First-principles data

At the PBEsol level, diffusion of the pair of substitutional Cl and a vacancy on Ir sites along the Σ3 (112)[1-10] symmetric tilt grain boundary in CsCl-type IrAl (remark: not checked against measurements; a lower path may exist) shows a migration activation energy E_a,m parallel to [1-10] of 4.97 eV.
According to HSE06, Pd_Sn in rutile SnO2 (lowest formation energy configuration for each q) (remark: the supercell may bias an open shell's anisotropy; not checked against measurements) has a formation energy shift per percent of tensile biaxial (001) strain, q = +1, at E_F = E_V of 108 meV/% and a dE_f/dε (uniaxial stress ∥ [100], tensile ε > 0, q = +1, E_F = E_VBM) of 22 meV/%.
According to DD-PBE0 on HSE06 geometries, a nearest-neighbor S_C–N_C pair in 4H-SiC (4H polytype, charge 0, spin 1/2, on the hexagonal site of C and the quasi-cubic site of C, about Cs symmetry, nucleus: N with 4 Si at 1.82 to 2.03 Å, part of the defect, 5.2 Å from the atom with the most spin) (remark: probably depends on the cell's size) has an isotropic part of the nitrogen-14 hyperfine tensor of 0.49 MHz, a dipolar hyperfine coupling T of ¹⁴N (A∥ = A_iso + 2T) of 0.20 MHz, a ¹⁴N quadrupole coupling constant e²qQ/h of -0.88 MHz and a net unpaired spin inside the atomic Voronoi polyhedron of 0.003 electrons.
According to PBEsol ΔSCF on r2SCAN+rVV10 geometries, a Hf atom (bonded to 4 I, and to 2 O of the surface) of intact adsorbed HfI4 on clean (101)-oriented anatase-type TiO2 surface (coverage 0.86 × 10¹⁴ cm⁻²) (remark: not checked against measurements; less sure for a transition metal in a compound) has a Hf 4f7/2 XPS peak shift in binding energy, referenced to Hf with 4 bonded I neighbours in HfI4 vapour of -1.27 eV.
According to rev-vdW-DF2//r2SCAN+rVV10, the reaction GaEt3 → GaEt2* + Et* (dissociative adsorption) on uncovered TiN(100) surface (1.16 nm² slab cell) (remark: not checked against measurements) has an adsorption energy prior to reaction, negative for binding of -1.33 eV and a reaction energy relative to the separated reactants of -0.58 eV.
According to PBEsol on HSE06 geometries, a nearest-neighbor S_Si–S_Si pair in diamond cubic Si (S = 1/2 center, net charge +1, point symmetry ~D3d) (remark: probably depends on the cell's size; sensitive to the k-mesh) has a net spin magnetization summed over all S sites of 0.04 electrons and a net spin magnetization summed over all Si sites of 0.96 electrons.
At the ωB97M-V/SMD//B3LYP-D4 with no outer waters and a literature proton hydration energy level, the [WOF4(H2O)]/[WOF4(H2O)]⁻ couple in aqueous solution (remark: this method missed its lab check; the method's mean absolute error on like measurements is 0.49 V) shows a standard electrode potential relative to the standard hydrogen electrode (SHE) of 0.15 V.
According to rev-vdW-DF2//r2SCAN+rVV10, the reaction HI(g) → I(surface) + 1/2 H2(g) on bare Ir(100) following iodine adsorption, 10.2 × 10¹⁴ cm⁻² I added (lateral cell area of 1.18 nm²) (remark: r2SCAN+rVV10 missed its lab check; a rebuilt layer, which a real surface needn't reach) has a cumulative average reaction energy up to this coverage, starting from zero of -1.34 eV.
According to HSE06, Ga on Mg's site next to Na on Mg's site in MgO in Fm-3m (charge -1, spin 1/2, about C2v symmetry, nucleus: Mg with 6 O at 2.03 to 2.12 Å, 4.31 Å from the atom with the most spin, mean of 2 alike) (remark: this charge is never the stable one; the isotropic part lacks core polarization) has a ²⁵Mg HFC principal component A_ii (smallest in magnitude) of -6.95 MHz, a magnesium-25 hyperfine interaction along the principal axis of second-strongest coupling of -6.95 MHz and a principal value of A(²⁵Mg) with the greatest magnitude of -7.95 MHz.
According to RPBE ΔSCF on r2SCAN+rVV10 geometries, a C atom (bonded to 3 H and Si; one of 3 alike) of intact adsorbed SiMe3(OMe) on clean RuAl(110) slab (coverage 1.00 × 10¹⁴ cm⁻²) (remark: not checked against measurements; at best metastable, as a reacted form is lower; the hole is probably overscreened in this small cell; a charge-transfer final state, so the main line may lie higher) has a core-level C 1s binding-energy shift (relative to C bonded to 3 H and Si in gaseous SiMe3(OMe), after adding the adsorbate-free surface's work function) of 0.02 eV.
According to PBEsol ΔSCF on HSE06 geometries, a Hf atom (bonded to 6 O at 2.02 to 2.64 Å and 1 Si at 2.69 Å; 1.9 Å from the defect's centre; 1.1 Å into the monoclinic HfO2 from the interface) at an O vacancy (charge -1; spin moment 1 μB; 0.6 Å into the amorphous SiO2 from the interface) in a stack of monoclinic-phase (001) HfO2 on top of a-SiO2 (remark: atoms' shifts narrowly missed their lab check; one small model of the interface; the frozen core made Hf's shifts 21% too large in test molecules) has an initial-state contribution to the Hf 4f core-level shift relative to the average line inside defect-free monoclinic HfO2 of -0.73 eV and a final-state binding-energy shift ΔE_final of Hf 4f w.r.t. the interior average of pristine monoclinic-phase HfO2 of -0.49 eV.
At the r²SCAN level, an O atom (bonded to 4 In; 3.21 Å from the defect) at an O vacancy holding one H (charge +1; as H on metal; the missing O was bonded to 4 In; nearest metals In at 2.3 Å, In at 2.4 Å, In at 2.5 Å, In at 2.6 Å and In at 3.5 Å) in a-In2O3 (remark: not checked against measurements; a learned potential made the glass; without the cell's charged background, about 0.2 eV higher per unit of positive charge; with the core hole its sign may differ) shows a ΔE_B(O 1s, initial state) with respect to the pristine-film O average of 0.08 eV and a defect-induced initial-state shift in the O 1s binding energy of the same atom of 0.14 eV.
According to r²SCAN, an O atom (bonded to 1 In and 3 Zn; 3.21 Å from the defect) at interstitial H (charge -1; as a hydroxyl; nearest metals Zn at 2.6 Å, In at 2.7 Å, Ga at 2.8 Å, Zn at 2.8 Å and In at 2.8 Å) in amorphous In-Ga-Zn oxide (In:Ga:Zn = 5:1:6) (remark: such values missed their lab check; a learned potential made the glass; it may ionize in a larger cell; metals trap two of the electrons, and in HSE06 such forms are almost never as stable as charge +1; the sign means little, as η is near 1) has a C_Q (e²qQ/h) of ¹⁷O of 2.51 MHz and a η (EFG) of 0.94.
At the PBEsol level, the band of the O-H stretch of OH bonded to two Zn (one mode per cell) at the reacting site after the step O-H* + O-SiH2(NEt2)* → (O)2SiH2* + HNEt2 (earlier: SiH2(NEt2)2 binds at O-H and loses NEt2 as HNEt2) on amorphous InGaZnO4 surface with 6.9 OH groups per nm² (lateral cell size 1.2 nm²) (remark: one small patch, and a learned potential made the glass; the product may have lower forms) shows an average length of the bonds undergoing the stretching vibration of 0.975 angstrom.
At the r2SCAN+rVV10 level, the band of the rock of CH2 bonded to C and Si (the higher in wavenumber of 2 such; one mode per cell) at the reacting site after the step O-H* + Si(nPr)(OMe)3 → O-Si(nPr)(OMe)2* + MeOH on amorphous SiO2 surface with 4.1 OH groups per nm² (lateral cell size 1.5 nm²) (remark: one small patch, and a learned potential made the glass; the product may have lower forms) shows an assigned motion's contribution to the vibrational band of 17 %.
At the HSE06 level, an O vacancy with added F near the interface of SiO2 on the polar faces of 4H-SiC (5.0 Å into the a-SiO2 from interface 1, (0001) Si face of 4H-SiC in contact with SiO2) (remark: one site in one model) shows a total spin moment in charge state 0 of 1 μB, a minimum bond length at the F atom (F–Si bond), charge state 0 of 1.564 angstrom, an IAO-based partial atomic charge on F at total charge 0 of -0.54 e and a largest atomic Hirshfeld spin population, on Si, charge state 0 of 0.64 μB.
According to r2SCAN + T-matrix and Boltzmann transport, Zn_i in β-Ga2O3 in C2/m (+2 charge state, 1 × 10²⁰ defects per cm³, excluding scattering by free carriers, isotropic average) (remark: this method missed its lab check on dopants that give free carriers; the defect's scattering is probably a little low) has a lattice thermal conductivity at 300 K with a boundary scattering length of 20 nm of 4.73 W/(m K), a lattice thermal conductivity at 300 K with a boundary scattering length of 100 nm of 7.04 W/(m K) and a lattice thermal conductivity at 300 K with a boundary scattering length of 1000 nm of 10.5 W/(m K).
According to PBEsol on HSE06 geometries, W_Hf in HfZrO4 in Pc (polar orthorhombic phase, Hf and Zr in alternate (001) planes, charge -2, spin 1, about C1 symmetry, nucleus: W with 6 O at 2.07 to 2.28 Å and 1 Zr at 2.87 Å, part of the defect and with the most spin) (remark: this charge is never the stable one) has a net unpaired spin inside the atomic Voronoi polyhedron of 1.391 electrons.
According to ωB97X-D3(BJ), the gas-phase protolysis Pt(CH3)3Cp + HI → Pt(CH3)3I + CpH has a reacting Pt-C bond length in reactant 1 of 2.32 angstrom, a Mayer's bond order for the reacting platinum-carbon bond in the first-listed reactant of 1.37, an atomic charge of Pt in the first reactant from Hirshfeld population analysis of 0.49 e, a r(H-I) for the reacting bond of reactant 2 of 1.61 angstrom and a Mayer bond order in reactant 2 of the H–I bond involved in the reaction of 0.99.
According to one-shot HSE06 on r2SCAN+rVV10 orbitals and geometries, a vacuum-separated ZrO2 (001) slab containing 6 cation layers and constructed from the monoclinic structure (space group P21/c) (2×1 cell, bare, 1 Zn and 1 V_O per 54 Å² cell with Zn substituted for Zr, dopants in the outermost cation layer) (remark: the same calculation in r2SCAN+rVV10 missed its lab check; the doped film is only metastable with the dopants in the middle) has a ΔE_seg from the slab center, negative if favorable of -1.733 eV per Zn.
At the r²SCAN level, a Zn atom (bonded to 4 O; 3.77 Å from the defect) at an O vacancy (charge +2; the missing O was bonded to 1 In and 3 Zn; nearest metals Zn at 1.7 Å, Zn at 1.9 Å, Zn at 2.5 Å, In at 2.7 Å and Zn at 3.3 Å) in amorphous In-Zn oxide (In:Zn = 1:5) (remark: such values missed their lab check; a learned potential made the glass; includes a lasting rearrangement of the glass) shows a ⁶⁷Zn quadrupolar coupling constant C_Q of -22.1 MHz and a η (EFG) of 0.85.
At the HISS level, a nearest-neighbor Va_O–Y_Al pair in α-Al2O3 (M_tot = 0 μ_B at q = 0, M_tot = 1 μ_B at q = -1) (remark: this method missed its lab check) shows a (−1/0) charge transition level above the VBM of 7.65 eV and a (−1/0) charge transition level below the CBM of 1.79 eV.
According to PBEsol on HSE06 geometries, Ir_Ti in tetragonal SrTiO3 in I4/mcm (charge +1, spin 1, about C1 symmetry, nucleus: O with 1 Ir at 1.88 Å, 1 Ti at 2.13 Å and 2 Sr at 2.68 to 2.69 Å, 1.88 Å from the atom with the most spin) (remark: some of the distortion may be the host's own) has an isotropic hyperfine parameter a for ¹⁷O of -3.88 MHz, an electron–nuclear dipolar coupling constant T for ¹⁷O (A∥ = A_iso + 2T) of 10.7 MHz, a ¹⁷O NQCC of -3.52 MHz and a net unpaired spin inside the atomic Voronoi polyhedron of 0.281 electrons.
At the ωB97M-V/SMD//B3LYP-D4 with no outer waters level, [Ga(C6H6NO6)(H2O)2](aq) (octahedral, singlet, ligand bound by 1 amine N and 3 carboxyl O; ligand, in any protonation state: nitrilotriacetate) shows a q_IAO(Ga) of 1.30 e, an intrinsic atomic orbital charge on the nitrilotriacetate ligand of -1.77 e, an average IAO charge per water ligand of 0.24 e and a highest IAO charge on any H atom of 0.455 e.
According to HSE06, a •N≡Ga2Al dangling bond with an added F, near the interface of Si3N4 on polar-face Al0.25Ga0.75N (depth 1.0 Å in the Al0.25Ga0.75N, N-polar (000-1) face against Si3N4, interface 2) (remark: one site in one model; the defect moves or rebonds away from this site; the site was built around H, so may be tight; a lower structure may be missing; the passivant doesn't stay bonded at the defect; its depth differs with its charge; not checked against measurements) has a passivation energy referenced to molecular F2 (negative = exothermic, E_F at mid-gap of Al0.25Ga0.75N) of -2.52 eV and a ΔE_r of passivation by HF releasing 1/2 H2 (ΔE_r < 0 exothermic), E_F = midgap of Al0.25Ga0.75N of 0.39 eV.
At the PBE0-D3(BJ)/SMD//B3LYP-D4 with no outer waters level, the aqueous conversion of [Co(C3H4N2)3(H2O)3]²⁺ (octahedral, quartet, ligand bound by 3 ring N, protonated at ring N ×3) to [Co(C3H4N2)3(H2O)2]²⁺ (trigonal bipyramidal, quartet, ligand bound by 3 ring N, protonated at ring N ×3) (balanced by liquid water; ligand, in any protonation state: imidazole) (remark: not checked against measurements) shows a standard-state Gibbs free energy change (25 °C) of -2.7 kJ mol⁻¹.
At the r²SCAN level, CoFe in Pm-3m (fully relaxed (112)[-1-11] shear deformation) shows a τ_true at shear strain γ = 21% of 12.2 GPa, a τ_true at shear strain γ = 22.3% of 12.3 GPa, a τ_true at shear strain γ = 24.5% of 12.1 GPa and a τ_true at shear strain γ = 28% of 10.9 GPa.
At the r2SCAN+rVV10 level, polar orthorhombic (Pca2_1) ZrO2, Mg on 3.12% of cation sites, compensating O vacancies on 1.56% of O sites, uncompensated O vacancies on 1.56% of O sites (relaxed lattice parameters and positions (zero stress), one Zr31MgO62 SQS, no configurational averaging) (remark: not checked against measurements) shows an average low-frequency dielectric constant at constant strain of 25.3, a mean electronic dielectric constant of 5.17, a κ along the long axis a (static, fixed strain) of 21.1, a clamped static relative permittivity along b of 26.4 and a κ along the polar axis c (static, fixed strain) of 28.4.
At the LDA level, wurtzite-structure ZnS with 4.17% of its cation sites occupied by Mg (0 GPa, one Zn46Mg2S48 quasirandom supercell, spatially uniform +P to −P switching through P6_3/mmc) (remark: not checked against measurements) shows a polarization switching barrier of 346.6 meV per formula unit and an end-point energy difference of the switching path (final minus initial) at fixed dopant arrangement of 0.0 meV per formula unit.
At the RPBE level, a single Sb adatom at a B step (with a triangular microfacet) of Ti(0001) (remark: the same calculation in r2SCAN+rVV10 missed its lab check on barriers) shows a terrace hopping barrier, upper terrace of 0.050 eV, a diffusion barrier for hopping along the lower step edge of 0.264 eV, a step-edge crossing barrier for a downward hop, referenced to the adatom at the upper edge of 0.884 eV, an Ehrlich–Schwöbel barrier via hopping (saddle-point energy at the step minus that on the terrace) of 0.780 eV, a step-edge exchange barrier for downward transport, referenced to the adatom at the upper edge of 0.059 eV and a ΔE_ES for the exchange mechanism, E_TS(descent) − E_TS(terrace) of -0.045 eV.
According to r²SCAN, a Ga atom (bonded to 5 O; 3.65 Å from the defect) at interstitial H (charge -1; as a hydroxyl; nearest metals Ga at 2.4 Å, Ga at 2.5 Å, In at 2.5 Å, Ga at 3.3 Å and Ga at 3.5 Å) in amorphous In-Ga-Zn-O (In:Ga:Zn = 1:4:1) (remark: not checked against measurements; a learned potential made the glass; the structure isn't a minimum in HSE06; metals trap two of the electrons, and in HSE06 such forms are almost never as stable as charge +1; includes a lasting rearrangement of the glass; without the cell's charged background, about 0.2 eV higher per unit of positive charge; with the core hole its sign may differ) has a ΔE_B(Ga 1s, initial state) with respect to the pristine-film Ga average of 0.08 eV and a defect-induced initial-state shift in the Ga 1s binding energy of the same atom of 0.12 eV.
According to B2GP-PLYP-D3(BJ)//ωB97X-D3(BJ), the gas-phase dissociative electron attachment e⁻ + Sb(NCO)3 → Sb(NCO)2⁻ + NCO (remark: not checked against measurements) has a thermochemical threshold at 0 K of 1.43 eV.